First-principles data

amorphous InGaZnO_x (In/Ga/Zn molar ratio 3/1/1), O atom (bonded to 3 In and 1 Zn; 3.73 Å from the defect) at an O vacancy holding one H (charge -1; as H on metal; the missing O was bonded to 2 In and 2 Zn; nearest metals Zn at 1.8 Å, Zn at 1.9 Å, In at 2.1 Å, In at 2.6 Å and Zn at 3.7 Å) by HSE06 on r2SCAN geometries (remark: such values missed their lab check; a learned potential made the glass; it may ionize in a larger cell; metals trap two of the electrons, and in HSE06 such forms are almost never as stable as charge +1) → ¹⁷O QCC (C_Q) -1.49 MHz
amorphous In-Ga-Zn oxide (In:Ga:Zn = 1:2:1), O atom (bonded to 1 Ga and 2 Zn at 1.82 to 1.93 Å) (the lower in coupling of 2 such), defect-free, quenched sample 6 by LAK on r2SCAN geometries (remark: such values missed their lab check; a learned potential made the glass) → ¹⁷O QCC (C_Q) 4.61 MHz
amorphous In-Ga oxide (In:Ga = 3:1), O atom (bonded to 3 In and 1 Ga; 2.84 Å from the defect) at an O vacancy (charge +2; the missing O was bonded to 3 In; nearest metals In at 2.5 Å, In at 2.6 Å, In at 2.9 Å, Ga at 3.1 Å and In at 3.2 Å) by DFT-r2SCAN (remark: such values missed their lab check; a learned potential made the glass; includes a lasting rearrangement of the glass) → ¹⁷O QCC (C_Q) -2.04 MHz, η_Q 0.76
a-InGaO (In:Ga = 1:2), O atom (bonded to 1 In and 2 Ga; 3.11 Å from the defect) at interstitial H (charge +1; as a hydroxyl; nearest metals Ga at 2.5 Å, In at 2.9 Å, In at 2.9 Å, Ga at 3.0 Å and Ga at 3.2 Å) by HSE06 on r2SCAN geometries (remark: such values missed their lab check; a learned potential made the glass; the structure isn't a minimum in HSE06) → ¹⁷O QCC (C_Q) 4.13 MHz
amorphous InGaZnO_x (In/Ga/Zn molar ratio 10/1/1), O atom (bonded to 3 In and 1 Zn at 2.01 to 2.34 Å), pristine, quenched model 5 by r2SCAN with semicore states (remark: such values missed their lab check; a learned potential made the glass) → ¹⁷O QCC (C_Q) 2.61 MHz
amorphous In-Ga-Zn oxide (In:Ga:Zn = 4:1:1), O atom (bonded to 4 In at 2.10 to 2.46 Å), defect-free, quenched sample 6 by LAK on r2SCAN geometries (remark: such values missed their lab check; a learned potential made the glass; the sign means little, as η is near 1) → ¹⁷O QCC (C_Q) -1.18 MHz
amorphous In-Ga-Zn oxide (In:Ga:Zn = 2:1:3), O atom (bonded to 2 In and 2 Zn; 2.80 Å from the defect) at interstitial H (charge -1; as H on metal; nearest metals In at 1.9 Å, In at 2.0 Å, In at 3.0 Å, Zn at 3.5 Å and Zn at 3.6 Å) by DFT-r2SCAN (remark: such values missed their lab check; a learned potential made the glass; usually not the lowest form at this charge; includes a lasting rearrangement of the glass) → ¹⁷O QCC (C_Q) -2.70 MHz, η_Q 0.14
amorphous InGaZnO_x (In/Ga/Zn molar ratio 1/3/2), O atom (bonded to 1 In, 1 Ga and 1 Zn; 3.75 Å from the defect) at interstitial H (charge +1; as a hydroxyl; nearest metals Zn at 2.4 Å, In at 2.5 Å, Zn at 2.6 Å, Ga at 2.8 Å and Zn at 3.5 Å) by HSE06 on r2SCAN geometries (remark: such values missed their lab check; a learned potential made the glass) → ¹⁷O QCC (C_Q) 5.56 MHz
a-InGaO (In:Ga = 1:5), O atom (bonded to 1 In and 2 Ga at 1.81 to 2.12 Å), pristine, quenched model 8 by LAK on r2SCAN geometries (remark: such values missed their lab check; a learned potential made the glass) → ¹⁷O QCC (C_Q) 5.16 MHz
amorphous In-Ga-Zn oxide (In:Ga:Zn = 2:3:1), O atom (bonded to 3 Ga at 1.92 to 1.95 Å), defect-free, quenched sample 6 by r2SCAN with semicore states (remark: such values missed their lab check; a learned potential made the glass) → ¹⁷O QCC (C_Q) 5.23 MHz
amorphous In-Zn oxide (In:Zn = 1:5), O atom (bonded to 4 Zn; 3.13 Å from the defect) at an O vacancy with one H 2.3 Å away (charge -1; as H on metal; the missing O was bonded to 1 In and 4 Zn; the metals nearest to the vacant site are Zn at 1.5 Å, Zn at 1.7 Å, Zn at 2.0 Å, Zn at 2.4 Å and In at 2.4 Å) by LAK on r2SCAN geometries (remark: such values missed their lab check; a learned potential made the glass; it may ionize in a larger cell; metals trap two of the electrons, and in HSE06 such forms are almost never as stable as charge +1) → ¹⁷O QCC (C_Q) 2.81 MHz
a-GaZnO (Ga:Zn = 1:5), O atom (bonded to 3 Zn at 1.89 to 1.92 Å), pristine, quenched model 6 by r2SCAN with semicore states (remark: such values missed their lab check; a learned potential made the glass) → ¹⁷O QCC (C_Q) 5.33 MHz
amorphous InGaZnO_x (In/Ga/Zn molar ratio 1/4/1), O atom (bonded to 2 In and 1 Ga; to 2 In and 2 Ga without the defect; 3.56 Å from the defect) at an O vacancy holding two H (charge +2; as one H on metal and a hydroxyl; the missing O was bonded to 3 Ga; nearest metals Ga at 1.5 Å, Zn at 2.9 Å, Ga at 3.0 Å, Ga at 3.0 Å and Ga at 3.0 Å) by DFT-r2SCAN (remark: such values missed their lab check; a learned potential made the glass; includes a lasting rearrangement of the glass) → ¹⁷O QCC (C_Q) 5.01 MHz, η_Q 0.15
amorphous In-Ga-Zn oxide (In:Ga:Zn = 1:1:4), O atom (bonded to 1 In, 1 Ga and 1 Zn; to 1 In, 1 Ga and 2 Zn without the defect; 1.60 Å from the defect) at interstitial H (charge -1; as a hydroxyl; nearest metals Zn at 2.3 Å, Zn at 2.7 Å, Zn at 2.7 Å, Ga at 2.8 Å and In at 2.8 Å) by LAK on r2SCAN geometries (remark: such values missed their lab check; a learned potential made the glass; metals trap two of the electrons, and in HSE06 such forms are almost never as stable as charge +1; includes a lasting rearrangement of the glass) → ¹⁷O QCC (C_Q) 2.96 MHz
a-GaZnO (Ga:Zn = 1:1), O atom (bonded to 2 Ga and 2 Zn; 3.97 Å from the defect) at interstitial H (charge +1; as a hydroxyl; nearest metals Ga at 2.4 Å, Zn at 2.5 Å, Ga at 2.6 Å, Zn at 3.1 Å and Zn at 3.1 Å) by DFT-r2SCAN (remark: such values missed their lab check; a learned potential made the glass; includes a lasting rearrangement of the glass) → ¹⁷O QCC (C_Q) 2.37 MHz, η_Q 0.33
amorphous InGaZnO_x (In/Ga/Zn molar ratio 2/1/1), O atom (bonded to 1 In, 2 Ga and 1 Zn at 1.96 to 2.16 Å), pristine, quenched model 8 by r2SCAN with semicore states (remark: such values missed their lab check; a learned potential made the glass; the sign means little, as η is near 1) → ¹⁷O QCC (C_Q) -1.42 MHz